Computed values

r2SCAN-D4//ωB97X-D3(BJ) predicts that the gas-phase dissociation SiH2Me2 → SiH2Me + CH3 (remark: not checked against measurements) has a bond dissociation energy at 0 K of 3.52 eV.
r2SCAN gives a Zn atom (bonded to 4 O; 3.30 Å from the defect) at an O vacancy holding two H (charge +2; as one H on metal and a hydroxyl; the missing O was bonded to 1 In and 3 Zn; nearest metals Zn at 1.9 Å, Zn at 2.2 Å, In at 2.3 Å, Zn at 2.8 Å and Zn at 3.1 Å) in amorphous indium zinc oxide with an atomic In:Zn ratio of 1:5 (remark: not checked against measurements; a learned potential made the glass; without the cell's charged background, about 0.2 eV higher per unit of positive charge; with the core hole its sign may differ) an initial-state Zn 1s core-level shift (CLS) from the mean Zn binding energy in the defect-free film of 0.68 eV and an initial-state ΔBE(Zn 1s) vs. the same atom without the defect of 0.08 eV.